Calculated properties

C₈H₄As₂ (P2₁/c), at 2 GPa by r2SCAN+D3(BJ) -> hole effective mass (harmonic mean over directions) 0.926 m0